First-principles data

compound	symmetry	method	formation energy [eV per atom]	experiment
Rb2Ni3S4	Fmmm	r²SCAN	-0.9	-
Na2W4O13	P-1	r²SCAN	-2.3	formation enthalpy = -4311 kJ/mol
K2NiVS4	Fddd	r2SCAN+rVV10	-1.2	-
monoclinic MgNi₂O₄	#8	r2SCAN+U	-1.5	-
Cu6AsSe2	C2/c	r²SCAN	0.0	-
orthorhombic MnSnSb	#70	r²SCAN	0.0	-
tetragonal CaNiGa₃	#107	r²SCAN	-0.5	-
orthorhombic NaAgFeCl₄	#24	r2SCAN+U	-1.3	-